## KCaSb (potassium calcium antimonide) (F-43m)
r²SCAN results
density: 3.13 g/cm³
energy above competing phases: 313 meV/atom
cohesive energy: 2.51 eV/atom